Computed values

*Rh(CH2CHCH2)(CO)2 → *Rh(CH2CHCH)(CO)2 + *H on Rh(211) predosed with hydrogen to 11.2 atoms nm⁻², slab area 1.07 × 10⁻¹⁴ cm² per cell
functional: harmonic transition-state theory on r²SCAN+rVV10//rev-vdW-DF2
remark: the same calculation in rev-vdW-DF2 missed its lab check on clean surfaces' barriers; the layer rearranges into a higher form than its reference, and a lower one may exist; the slab's lower magnetic state isn't used; may be too fast, as any rise to the separated fragments isn't counted
log10 of the forward rate constant in s⁻¹ at 200 °C: 7.3
log10 of the forward rate constant in s⁻¹ at 300 °C: 8.3
log10 of the forward rate constant in s⁻¹ at 400 °C: 9.1
log10(reaction probability per collision from the gas) at 300 °C, site blocking by the layer ignored: 0.0

monoclinic HfO2 (P21/c), Br on O's site, charge +2, spin 1/2, on the O site with 3 Hf at a mean 2.08 Å, about C1 symmetry
functional: DFT-HSE06
remark: this charge is never the stable one
sum of Br atomic spin populations: 0.29 electrons
sum of Hf atomic spin populations: -0.01 electrons
sum of O atomic spin populations: 0.72 electrons

amorphous In-Ga-O (In:Ga = 1:5) containing one interstitial O2 molecule, void-adjacent site where it sits as triplet O2 in charge state 0, neither O bonded to a metal
functional: DFT-r2SCAN
remark: a learned potential made the glass; not checked against measurements, and a related check on crystals missed; one site in one model
defect correlation energy U_eff: -0.57 eV

the 180° domain wall on (10-10) in wurtzite Ga0.833La0.167N, the zigzag inversion boundary IDB*, one random arrangement of 216 sites
functional: r²SCAN+rVV10
remark: not checked against measurements
domain wall energy per unit area: 224 mJ/m²
mean barrier for uniform one-step translation of the domain wall without kinks or nuclei: 487 mJ/m²

Cl/SiO2(101) (α-cristobalite, Cl coverage 4.9 nm⁻²), recoil ejection of SiCl from the surface, SiCl with 3 Si-O bonds to the surface given 39.05 eV of translational energy straight out along the normal, its Si starting 1.88 Å under the highest atom, single run in a 1.63 nm² cell at 0 K
functional: r²SCAN molecular dynamics
ΔE_pot at 40.3 fs: 18.14 eV
ΔE_pot at 47.53 fs: 19.48 eV
ΔE_pot at 53.98 fs: 20.46 eV
ΔE_pot at 61.74 fs: 21.12 eV
ΔE_pot at 68.58 fs: 21.37 eV

La substituting for Hf in a stack of a-HfO2 and a-SiO2 between TiN(001) electrodes, with 1.7 extra O per nm², 5.9 Å from the electrode's outer plane at interface 1 (with the amorphous HfO2), in the amorphous HfO2, at a site bonded to 7 O, 8.6×10¹³ per cm²
functional: DFT-HSE06
remark: one site in one model; includes another atom's leaving its site; includes a wider rearrangement of the stack; a hybrid's energy for a metal is a doubtful reference; not checked against measurements
formation energy E_form at the metal electrode's Fermi level (chemical potentials from dhcp La and hcp Hf): -1.15 eV

the reaction Nb(CH3)3Cl2* → Nb(CH3)2Cl2* + CH3* on Si-terminated NbSi2(10-12) precovered with 3.3 N(CH3)2 per nm², 1.53 nm² cell
functional: RPBE//rev-vdW-DF2
remark: the layer rearranges into a higher form than its reference, and a lower one may exist; the search may have missed a lower arrangement of the layer; the reactant is unbound in this method, so this means little
transition-state energy relative to the adsorbed reactant: 0.20 eV

O interstitial in amorphous In-Ga-Zn-O (In:Ga:Zn = 5:1:3), where the defect of charge 0 is a peroxide species, first O coordinated to Zn at 2.03 Å and In at 2.18 and 2.65 Å, second to In at 2.10 and 2.16 Å
functional: DFT-HSE06
remark: a learned potential made the glass; not checked against measurements, and a related check on crystals missed; a single hole may be bound too weakly; one site in one model
trap depth Ec − Et (0/1−): 0.53 eV

ZrSiO4 (I41/amd), P on O's site
functional: r²SCAN with HSE06 band edges
remark: an unsure finite-size correction; the host's gap may be too narrow; this method missed its lab check
trap level Et − Ev (7+/5+): 1.56 eV
trap depth Ec − Et (7+/5+): 4.89 eV
trap level Et − Ev (5+/3+): 2.56 eV
trap depth Ec − Et (5+/3+): 3.89 eV
trap level Et − Ev (3+/1+): 2.81 eV
trap depth Ec − Et (3+/1+): 3.64 eV

In-Ga-Zn oxide (amorphous, 4:2:3 metal atomic ratio), O atom (bonded to 2 In and 1 Zn; 2.87 Å from the defect) at an O vacancy holding one H (charge -1; as H on metal; the missing O was bonded to 2 In and 2 Zn; nearest metals In at 1.7 Å, In at 2.1 Å, Zn at 2.3 Å, Zn at 2.3 Å and In at 3.2 Å)
functional: LAK on r²SCAN geometries
remark: such values missed their lab check; a learned potential made the glass; metals trap two of the electrons, and in HSE06 such forms are almost never as stable as charge +1
¹⁷O quadrupolar coupling constant C_Q: 5.28 MHz

NH-precovered Mo(110) (10.7 NH per nm²) with adsorbed MoO2I2, slab area 1.12 × 10⁻¹⁴ cm² per cell
functional: RPBE//rev-vdW-DF2
remark: the same calculation in rev-vdW-DF2 missed its lab check on clean surfaces; the layer rearranges into a higher form than its reference, and a lower one may exist
adsorbate binding energy (negative = attractive): -0.72 eV

gas-phase formation of W(CH3CH2O)Cl5 and HCl from WCl6 and CH3CH2OH by protonolysis
functional: transition-state theory with Eckart tunneling on PBE0-D3(BJ)//ωB97X-D3(BJ) (ωB97X-V for some structures)
remark: the same calculation in ωB97M-V missed its lab check on rates; part of the path wasn't followed, so the barrier may be higher
log10 of the high-pressure-limit rate constant (cm³ molecule⁻¹ s⁻¹) at 100 °C: -23.2
log10 of the high-pressure-limit rate constant (cm³ molecule⁻¹ s⁻¹) at 200 °C: -21.3
log10 of the high-pressure-limit rate constant (cm³ molecule⁻¹ s⁻¹) at 300 °C: -20.0
log10 of the high-pressure-limit rate constant (cm³ molecule⁻¹ s⁻¹) at 400 °C: -19.1